Task: estimate the rVV10 result for tungsten oxytetrafluoride (space group C2/c) (in the unit cell of ReOF4).
Answer: G_Hill 8.02 GPa, E_VRH 21.25 GPa and polycrystalline Poisson's ratio ν (Hill average) 0.325

Task: estimate the MACE-MPA-0 (machine-learned potential) result for IrCo2AgAl4 (space group C2).
Answer: G_Hill 57.72 GPa, E_VRH 154.8 GPa, maximum phonon frequency at Γ (simulation cell) 343.8 cm-1, ΔE vs. R-3m order -3.596 meV atom⁻¹, polycrystalline Poisson's ratio ν (Hill average) 0.341 and longitudinal wave speed c_L in a polycrystal 5.394 km/s

Task: estimate the MACE-MPA-0 (machine-learned potential) result for Ca3BeN2O (space group P4/mmm).
Answer: G_Hill 54.06 GPa, E_VRH 136.4 GPa, elastic modulus C11 184.3 GPa, elastic modulus C12 48.22 GPa, elastic modulus C13 43.83 GPa and elastic modulus C33 218.7 GPa

Task: estimate the SevenNet-0 (machine-learned potential) result for NbMn8Ru3 (space group P3m1).
Answer: G_Hill 48.59 GPa, E_VRH 136.1 GPa, elastic modulus C11 296.9 GPa, elastic modulus C12 177.3 GPa, elastic modulus C13 191.8 GPa and elastic modulus C33 357.0 GPa

Task: estimate the MACE-MPA-0 (machine-learned potential) result for Ag2InO4 (space group I41/a).
Answer: G_Hill 39.22 GPa, E_VRH 106.2 GPa, elastic modulus C11 204.4 GPa, elastic modulus C12 104.0 GPa, elastic modulus C13 78.93 GPa and elastic modulus C33 169.2 GPa

Q: What does PET-OMat-S (machine-learned potential) give for ZrPt2In5 (space group I4/mmm)?
A: The G_Hill is 28.52 GPa, the E_VRH is 76.93 GPa, the elastic modulus C11 is 121.3 GPa, the elastic modulus C12 is 54.81 GPa, the elastic modulus C13 is 70.66 GPa and the elastic modulus C33 is 132.7 GPa.

Q: What does MACE-MPA-0 (machine-learned potential) give for MnFeCo4Ga2 (space group R-3m) (R-3m ordered phase, 50% dissimilar pairs)?
A: The G_Hill is 89.31 GPa, the E_VRH is 229.4 GPa, the elastic modulus C11 is 328.8 GPa, the elastic modulus C12 is 118.0 GPa, the elastic modulus C13 is 92.02 GPa and the elastic modulus C33 is 332.5 GPa.

Q: What does PET-OMat-S (machine-learned potential) give for CrFeB2 (space group Cmcm)?
A: The G_Hill is 162.4 GPa, the E_VRH is 397.3 GPa, the maximum phonon frequency at Γ (simulation cell) is 834.9 cm-1, the polycrystalline Poisson's ratio ν (Hill average) is 0.223, the longitudinal wave speed c_L in a polycrystal is 8.394 km/s and the transverse acoustic velocity v_T in polycrystalline form is 5.012 km/s.

Task: estimate the SevenNet-l3i5 (machine-learned potential) result for Ta3Co4Ge4 (space group Immm).
Answer: G_Hill 54.59 GPa, E_VRH 150.5 GPa, polycrystalline Poisson's ratio ν (Hill average) 0.378, longitudinal wave speed c_L in a polycrystal 4.926 km/s, transverse acoustic velocity v_T in polycrystalline form 2.179 km/s and elastic-constant Debye temperature T_D 303.5 K

Q: What does PET-MAD-S 1.6+D3(BJ) (machine-learned potential) give for Cd5ZnS4Te2 (space group P3m1)?
A: The G_Hill is 15.01 GPa, the E_VRH is 41.22 GPa, the elastic modulus C11 is 73.23 GPa, the elastic modulus C12 is 44.31 GPa, the elastic modulus C13 is 40.56 GPa and the elastic modulus C33 is 91.74 GPa.

Task: estimate the SevenNet-l3i5 (machine-learned potential) result for SrNiZnSi (space group R3m).
Answer: G_Hill 29.30 GPa, E_VRH 76.21 GPa, elastic modulus C11 132.9 GPa, elastic modulus C12 58.10 GPa, elastic modulus C13 35.20 GPa and elastic modulus C33 78.65 GPa

Q: What does SevenNet-0 (machine-learned potential) give for GdAgOSe (space group P4/nmm)?
A: The G_Hill is 31.42 GPa, the E_VRH is 83.10 GPa, the elastic modulus C11 is 148.8 GPa, the elastic modulus C12 is 69.47 GPa, the elastic modulus C13 is 53.44 GPa and the elastic modulus C33 is 86.52 GPa.

Task: estimate the MACE-MPA-0 (machine-learned potential) result for Mg3Pd4In2 (space group P-3m1).
Answer: G_Hill 27.10 GPa, E_VRH 73.64 GPa, elastic modulus C11 155.6 GPa, elastic modulus C12 68.76 GPa, elastic modulus C13 50.17 GPa and elastic modulus C33 136.2 GPa

Q: What does PBEsol give for Al2SSe2 (space group Cc) (on the lattice of Ga2SSe2)?
A: The G_Hill is 22.19 GPa, the E_VRH is 54.28 GPa, the polycrystalline Poisson's ratio ν (Hill average) is 0.223, the longitudinal wave speed c_L in a polycrystal is 4.255 km/s and the transverse acoustic velocity v_T in polycrystalline form is 2.539 km/s.

Task: estimate the MACE-MPA-0 (machine-learned potential) result for Re2Ir3Zn (space group P4/mmm).
Answer: G_Hill 155.9 GPa, E_VRH 394.4 GPa, elastic modulus C11 600.9 GPa, elastic modulus C12 122.4 GPa, elastic modulus C13 191.6 GPa and elastic modulus C33 352.6 GPa

Task: estimate the PET-OMat-S (machine-learned potential) result for Cu3AgZn (space group C2/c).
Answer: G_Hill 29.12 GPa, E_VRH 80.73 GPa, polycrystalline Poisson's ratio ν (Hill average) 0.386, longitudinal wave speed c_L in a polycrystal 4.188 km/s, transverse acoustic velocity v_T in polycrystalline form 1.803 km/s and elastic-constant Debye temperature T_D 254.8 K

Task: estimate the SG4 result for RbGaBiH (space group P3m1).
Answer: G_Hill 13.12 GPa, E_VRH 33.02 GPa, elastic modulus C11 58.50 GPa, elastic modulus C12 20.98 GPa, elastic modulus C13 10.92 GPa and elastic modulus C33 24.67 GPa

Task: estimate the HSE06 result for Nb2GaAl3 (space group R-3m).
Answer: G_Hill 94.01 GPa, E_VRH 233.8 GPa, elastic modulus C11 271.8 GPa, elastic modulus C12 90.20 GPa, elastic modulus C13 85.38 GPa and elastic modulus C33 303.4 GPa

Q: What does PET-OMat-S (machine-learned potential) give for Mn3FeNi4 (space group P4/mmm)?
A: The G_Hill is 55.54 GPa, the E_VRH is 147.8 GPa, the elastic modulus C11 is 213.1 GPa, the elastic modulus C12 is 68.98 GPa, the elastic modulus C13 is 148.4 GPa and the elastic modulus C33 is 199.0 GPa.

Q: What does SevenNet-0 (machine-learned potential) give for BaMg2P2O8 (space group P-3)?
A: The G_Hill is 24.18 GPa, the E_VRH is 64.55 GPa, the elastic modulus C11 is 104.2 GPa, the elastic modulus C12 is 50.35 GPa, the elastic modulus C13 is 45.95 GPa and the elastic modulus C33 is 94.32 GPa.

Task: estimate the MACE-MPA-0 (machine-learned potential) result for GdCdAsO (space group P4/nmm).
Answer: G_Hill 22.95 GPa, E_VRH 62.72 GPa, elastic modulus C11 140.2 GPa, elastic modulus C12 63.41 GPa, elastic modulus C13 51.67 GPa and elastic modulus C33 103.5 GPa

Q: What does SevenNet-l3i5 (machine-learned potential) give for Pb2STe (space group C2/m)?
A: The G_Hill is 20.31 GPa, the E_VRH is 52.41 GPa, the total-energy difference E − E_P4/mmm is -51.89 meV atom⁻¹, the polycrystalline Poisson's ratio ν (Hill average) is 0.290, the longitudinal wave speed c_L in a polycrystal is 2.986 km/s and the transverse acoustic velocity v_T in polycrystalline form is 1.623 km/s.

Q: What does PET-OMat-S (machine-learned potential) give for FeCoPt4Ni4 (space group P4mm)?
A: The G_Hill is 80.79 GPa, the E_VRH is 212.9 GPa, the elastic modulus C11 is 326.7 GPa, the elastic modulus C12 is 107.4 GPa, the elastic modulus C13 is 161.0 GPa and the elastic modulus C33 is 239.7 GPa.

Q: What does MACE-MPA-0 (machine-learned potential) give for NiAg7 (space group I4/mmm)?
A: The G_Hill is 29.62 GPa, the E_VRH is 80.04 GPa, the elastic modulus C11 is 110.8 GPa, the elastic modulus C12 is 79.27 GPa, the elastic modulus C13 is 79.32 GPa and the elastic modulus C33 is 108.4 GPa.

Q: What does SevenNet-l3i5 (machine-learned potential) give for HfNb2Si3Ge3 (space group C2)?
A: The G_Hill is 80.85 GPa, the E_VRH is 201.4 GPa, the polycrystalline Poisson's ratio ν (Hill average) is 0.246, the longitudinal wave speed c_L in a polycrystal is 5.583 km/s, the transverse acoustic velocity v_T in polycrystalline form is 3.241 km/s and the elastic-constant Debye temperature T_D is 425.1 K.

Task: estimate the MACE-MPA-0 (machine-learned potential) result for Rh3ReAs4 (space group Pm).
Answer: G_Hill 58.75 GPa, E_VRH 158.3 GPa, polycrystalline Poisson's ratio ν (Hill average) 0.347, longitudinal wave speed c_L in a polycrystal 4.931 km/s, transverse acoustic velocity v_T in polycrystalline form 2.386 km/s and elastic-constant Debye temperature T_D 316.9 K

Task: estimate the PET-MAD-S 1.6 (machine-learned potential) result for Al10N8AsP (space group C222).
Answer: G_Hill 86.71 GPa, E_VRH 220.6 GPa, polycrystalline Poisson's ratio ν (Hill average) 0.272, Vickers hardness (empirical model) 13.09 GPa, longitudinal wave speed c_L in a polycrystal 9.110 km/s and transverse acoustic velocity v_T in polycrystalline form 5.099 km/s

Task: estimate the PET-OMat-S (machine-learned potential) result for Fe2CoPd3 (space group P2/m).
Answer: G_Hill 71.59 GPa, E_VRH 184.4 GPa, polycrystalline Poisson's ratio ν (Hill average) 0.288, longitudinal wave speed c_L in a polycrystal 4.918 km/s, transverse acoustic velocity v_T in polycrystalline form 2.685 km/s and elastic-constant Debye temperature T_D 373.0 K

Task: estimate the PET-OMAD-S (machine-learned potential) result for In3B2As5 (space group Imm2).
Answer: G_Hill 38.56 GPa, E_VRH 98.54 GPa, polycrystalline Poisson's ratio ν (Hill average) 0.278, Vickers hardness (empirical model) 5.822 GPa, longitudinal wave speed c_L in a polycrystal 4.671 km/s and transverse acoustic velocity v_T in polycrystalline form 2.591 km/s

Task: estimate the PET-MAD-S 1.6 (machine-learned potential) result for Hf3Pd2In3 (space group P-62m).
Answer: G_Hill 57.53 GPa, E_VRH 147.8 GPa, elastic modulus C11 190.1 GPa, elastic modulus C12 72.06 GPa, elastic modulus C13 91.70 GPa and elastic modulus C33 142.3 GPa

Q: What does MACE-MPA-0 (machine-learned potential) give for Mg4TiSnO8 (space group P-1)?
A: The G_Hill is 60.50 GPa, the E_VRH is 157.4 GPa, the polycrystalline Poisson's ratio ν (Hill average) is 0.301, the longitudinal wave speed c_L in a polycrystal is 7.591 km/s, the transverse acoustic velocity v_T in polycrystalline form is 4.050 km/s and the elastic-constant Debye temperature T_D is 578.9 K.

Task: estimate the PET-OMat-S (machine-learned potential) result for Co4NiCu (space group P-6).
Answer: G_Hill 83.21 GPa, E_VRH 217.8 GPa, elastic modulus C11 309.0 GPa, elastic modulus C12 149.2 GPa, elastic modulus C13 108.2 GPa and elastic modulus C33 357.2 GPa